Computed values

DD-PBE0 on HSE06 geometries run on AlN, (Sc_Al–Ca_Al) defect complex, charge 0, spin 1/2, about C1 symmetry, nucleus: Al with 4 N at 1.85 to 1.93 Å, 1.93 Å from the atom with the most spin (remark: the isotropic part lacks core polarization) finished: isotropic ²⁷Al HFCC = -20.7 MHz, b(²⁷Al) = (A_∥ − A_iso)/2 = 0.93 MHz